First-principles data

We ran DFT (PBEsol) on Fe₇Hf₂ (C2/m) (+3.38% shear, axes [100] and [010]) and found that its total magnetic moment per atom is 1.4 μB/atom.

When Ni₆PdW (P4/mmm) is calculated with DFT (r2SCAN), the lattice constant a is 3.598 Å, the length of lattice vector c is 7.178 Å, the mass density is 11.48 g cm⁻³ and the mean distance to the closest neighbouring atom is 2.508 Å.